Computed values

Q: What does PBE give for WAlB (Cmcm)?
A: The ΔEf is -0.30 eV/atom.

Task: estimate the HSE06 result for TlIn3S5 (C2/m).
Answer: ΔEf -0.66 eV/atom